Simulation summary

DFT-r2SCAN predicts that Zr78P22 glass (at.%) (remark: a learned potential made the glass) has a density of 6.250 g/cm³, a mean coordination of 12.0, a mean bond length of 3.097 Å and a formation energy of -0.627 eV/atom.

a learned potential gives amorphous Ge15As22Se63 (at.%) a density of 4.053 g/cm³, a number density of 31.65 atoms/nm³ and a mean coordination of 2.527.

r²SCAN+rVV10 predicts that amorphous (TiO2)0.503(Sc2O3)0.172(HfO2)0.27(Al2O3)0.055 (remark: a learned potential made the glass) has a density of 5.223 g/cm³, a Young's modulus of 132 GPa, a mean coordination of the cations of 5.78, a mean bond length of 2.019 Å and a formation energy of -3.53 eV/atom.

r²SCAN+rVV10 predicts that amorphous Ge39As22Te39 (at.%) (remark: a learned potential made the glass) has a density of 5.327 g/cm³, a Young's modulus of 30.5 GPa, a mean coordination of 3.01, a mean bond length of 2.606 Å and a formation energy of 0.0775 eV/atom.

r²SCAN+rVV10 predicts that amorphous Al62Si38 oxynitride with 19% N (remark: a learned potential made the glass) has a density of 2.941 g/cm³, a Young's modulus of 145 GPa, a mean coordination of the cations of 4.30, a mean bond length of 1.768 Å and a formation energy of -2.70 eV/atom.

DFT-r2SCAN gives Fe59Co18Nb16P7 glass (at.%) (remark: a learned potential made the glass) a density of 7.929 g/cm³, a mean coordination of 12.6, a mean bond length of 2.634 Å and a formation energy of 0.00898 eV/atom.

r²SCAN+rVV10 gives amorphous (Lu2O3)0.227(HfO2)0.417(TiO2)0.356 (remark: a learned potential made the glass) a density of 7.728 g/cm³, a Young's modulus of 126 GPa, a mean coordination of the cations of 5.98, a mean bond length of 2.109 Å and a formation energy of -3.64 eV/atom.

r²SCAN+rVV10 predicts that amorphous Bi62Ti38 oxide (remark: a learned potential made the glass) has a density of 7.330 g/cm³, a Young's modulus of 70.2 GPa, a mean coordination of the cations of 5.62, a mean bond length of 2.182 Å and a formation energy of -2.18 eV/atom.

DFT-r2SCAN predicts that Fe76B24 glass (at.%) (remark: a learned potential made the glass) has a density of 7.269 g/cm³, a mean coordination of 12.1, a mean bond length of 2.450 Å and a formation energy of 0.00625 eV/atom.

r²SCAN+rVV10 gives amorphous (WO3)0.4(PbO)0.36(TeO2)0.24 (remark: a learned potential made the glass) a density of 7.089 g/cm³, a Young's modulus of 37.6 GPa, a mean coordination of the cations of 5.35, a mean bond length of 2.179 Å and a formation energy of -1.82 eV/atom.

r²SCAN+rVV10 gives amorphous Zr0.64Y0.36O1.61N0.14 (remark: a learned potential made the glass) a density of 5.344 g/cm³, a Young's modulus of 126 GPa, a mean coordination of the cations of 6.35, a mean bond length of 2.202 Å and a formation energy of -3.55 eV/atom.

r²SCAN+rVV10 predicts that amorphous Hf39Zr39Ti22 oxide (remark: a learned potential made the glass) has a density of 6.832 g/cm³, a Young's modulus of 151 GPa, a mean coordination of the cations of 6.38, a mean bond length of 2.089 Å and a formation energy of -3.61 eV/atom.

r²SCAN+rVV10 gives amorphous Si0.57Al0.24Zr0.19O0.77N0.74 (remark: a learned potential made the glass) a density of 3.485 g/cm³, a Young's modulus of 157 GPa, a mean coordination of the cations of 4.40, a mean bond length of 1.848 Å and a formation energy of -2.14 eV/atom.

DFT-r2SCAN gives Co56Fe18Ta17Cu9 glass (at.%) (remark: a learned potential made the glass) a density of 10.70 g/cm³, a mean coordination of 12.5, a mean bond length of 2.601 Å and a formation energy of 0.0887 eV/atom.

r²SCAN+rVV10 predicts that amorphous Ge40As22Te38 (at.%) (remark: a learned potential made the glass) has a density of 5.311 g/cm³, a Young's modulus of 30.2 GPa, a mean coordination of 3.03, a mean bond length of 2.600 Å and a formation energy of 0.0771 eV/atom.

r²SCAN+rVV10 predicts that amorphous Sn66W18Ge16 oxide (remark: a learned potential made the glass) has a density of 5.955 g/cm³, a Young's modulus of 82.7 GPa, a mean coordination of the cations of 5.43, a mean bond length of 1.988 Å and a formation energy of -1.80 eV/atom.

a learned potential predicts that amorphous Si0.69La0.25Ti0.06O0.938N0.625 has a density of 3.877 g/cm³, a number density of 74.10 atoms/nm³ and a mean coordination of the cations of 4.846.

r²SCAN+rVV10 gives amorphous (SiO2)0.613(CaO)0.183(Li2O)0.075(TiO2)0.129 (remark: a learned potential made the glass) a density of 2.576 g/cm³, a Young's modulus of 66.9 GPa, a mean coordination of the cations of 4.44, a mean bond length of 1.884 Å and a formation energy of -3.04 eV/atom.

r²SCAN+rVV10 predicts that amorphous (Ta2O5)0.546(La2O3)0.306(GeO2)0.148 (remark: a learned potential made the glass) has a density of 7.072 g/cm³, a Young's modulus of 90.8 GPa, a mean coordination of the cations of 6.19, a mean bond length of 2.182 Å and a formation energy of -3.21 eV/atom.

r²SCAN+rVV10 predicts that amorphous As11Se75Te14 (remark: a learned potential made the glass) has a density of 4.567 g/cm³, a Young's modulus of 13.5 GPa, a mean coordination of 2.15, a mean bond length of 2.453 Å and a formation energy of 0.0700 eV/atom.

r²SCAN+rVV10 predicts that amorphous Si0.57B0.43O1.007N0.519 (remark: a learned potential made the glass) has a density of 2.283 g/cm³, a Young's modulus of 93.7 GPa, a mean coordination of the cations of 3.53, a mean bond length of 1.575 Å and a formation energy of -2.08 eV/atom.

r²SCAN+rVV10 gives amorphous Hf0.65Y0.35O0.875N0.633 (remark: a learned potential made the glass) a density of 8.194 g/cm³, a Young's modulus of 130 GPa, a mean coordination of the cations of 5.80, a mean bond length of 2.195 Å and a formation energy of -2.88 eV/atom.

r²SCAN+rVV10 gives amorphous Si0.52La0.35Al0.13O0.936N0.55 (remark: a learned potential made the glass) a density of 4.330 g/cm³, a Young's modulus of 102 GPa, a mean coordination of the cations of 5.01, a mean bond length of 2.110 Å and a formation energy of -2.57 eV/atom.

r²SCAN+rVV10 gives amorphous Ge11Te8Se81 (at.%) (remark: a learned potential made the glass) a density of 4.397 g/cm³, a Young's modulus of 13.4 GPa, a mean coordination of 2.23, a mean bond length of 2.402 Å and a formation energy of -0.00619 eV/atom.